Calculated properties

crystal & symmetry & case & method & remark & result \\
\hline
4H-SiC & P6$_{3}$mc, No. 186 & Ir$_{\mathrm{C}}$ defect, 4H structure, k site of the C sublattice, defect charge +1 & r2SCAN & - & Ir–Si interatomic distance (3 closest Si neighbours) 2.19 angstrom; longitudinal force constant Φ$_{L}$(Ir–Si) for the 3 Si atoms nearest to Ir 19.9 eV/Å²; d(Ir–Si) for the 4th nearest Si atom 2.21 angstrom; Ir–Si stretching force constant for the 4th nearest Si atom 18.8 eV/Å² \\
diamond cubic Si & Fd-3m & Ir on Si's site, neutral, 1 unpaired electron & HSE06 & rough, as its electronic state depends on the k-points & Ir–Si interatomic distance (4 closest Si neighbours) 2.32 angstrom; longitudinal force constant Φ$_{L}$(Ir–Si) for the 4 Si atoms nearest to Ir 10.6 eV/Å² \\